Calculated properties

| crystal | space group | case | functional | remark | result | measured |
|---|---|---|---|---|---|---|
| Ru₃Co₆Cu₅ intermetallic | #156 | +1% axial strain in the [0001] direction | PBEsol | - | DOS within ~0.4 eV of EF 0.988 states/eV per atom; spin polarisation near the Fermi level -21.49 %; maximum spin magnetic moment on a single atom 1.601 μ_B; E_strain 1.021 meV atom⁻¹; axial stress under uniaxial loading (tensile positive) 2.984 GPa | - |
| ordered WS₁.₂₅Se₀.₇₅ | #8 | Cm-type order, 25% pairs of dissimilar atoms | r²SCAN | doubtful: it includes the strain energy of another functional's geometry | E − E(Cm order, 35% unlike pairs) -1.167 meV atom⁻¹ | - |
| lanthanum lutetium oxide | #156 | at the lattice parameters of YLuO₃ | B3LYP | - | calculated E_gap 6.12 eV | unstrained LaLuO3 (perovskite, Pnma): optical gap = 5.6 eV |
| magnesium zinc oxide Mg₂ZnO₃ | #164 | +2% (0001) biaxial strain, out-of-plane dimension fixed | PBEsol | - | E_strain 7.916 meV atom⁻¹; half-trace of the in-plane stress tensor (compression negative) 5.693 GPa | - |
| In4AlP2Sb3 | Imm2 | +1% biaxial strain in the (001) plane | r²SCAN | - | a 4.424 Å; b lattice parameter 4.454 Å; unit-cell edge length c 30.65 Å; theoretical density 5.024 g/cm³; mean NN distance 2.670 Å; minimum first-shell distance around Al 2.497 Å | - |
| Ge₁₁Si | #156 | - | GFN1-xTB (tight binding) | without LO-TO splitting | highest-frequency Γ mode without LO–TO splitting 315 cm-1 | - |
| calcium magnesium iron hydride CaMgFeH₆ | #216 | - | SevenNet-0 (machine-learned potential) | without LO-TO splitting | highest-frequency Γ mode without LO–TO splitting 2029 cm-1 | - |
| InGaAl2S5O | P1 | -1.5% biaxial strain in the (001) plane | PBEsol | - | a 7.196 Å; b lattice parameter 7.641 Å; unit-cell edge length c 7.882 Å; theoretical density 3.750 g/cm³; mean NN distance 2.147 Å; minimum first-shell distance around In 2.085 Å | - |
| Zr₃Ag₃Sn₂ intermetallic | #99 | - | LDA | - | enthalpy of formation -0.30 eV/atom | - |
| PbTa2O6 | Pnma | +0.8% uniaxial strain along [001] | PET-OMAD-S (machine-learned potential) | - | V/N 13.4 Å³/atom | - |
| CoNiCu intermetallic | #5 | - | PBEsol | - | minimum first-shell distance around Co 2.425 Å; largest Co–ligand distance in the first coordination shell 2.513 Å | - |
| In2GaN3 | P3m1 | - | HSEsol | - | calculated direct band gap 0.901 eV | - |